According to DFT (PBEsol), Cu1 O7 P2 Zn1 (#5) has a computed widest gap in the density of states around EF of 2.613 eV and a computed HOMO-LUMO energy gap ΔEHL of 0.278 eV. At the r2SCANh level, Al substituting for Ga (site 1 of 2) in ScInGaN3 (C2/m) (1 in 4) shows a computed widest gap in the density of states around EF of 2.753 eV and a computed HOMO-LUMO energy gap ΔEHL of 2.753 eV. At the hybrid DFT (HSE06) level, Cl-site Se (Se(Cl)) in Au1 Cl3 K4 (#221) (substituted fraction x = 1/12) shows a computed widest gap in the density of states around EF of 2.767 eV, a computed HOMO-LUMO energy gap ΔEHL of 1.401 eV, a net spin magnetic moment per cell of 1 μB and a maximum local spin moment of 0.506 μB. At the hybrid DFT (HSE06) level, a neutral S-on-Sn antisite defect (S(Sn)) in Ag2 Cd1 S2 Se2 Sn1 (#5) (32-atom supercell) shows a computed widest gap in the density of states around EF of 0.495 eV and a computed HOMO-LUMO energy gap ΔEHL of 0.495 eV.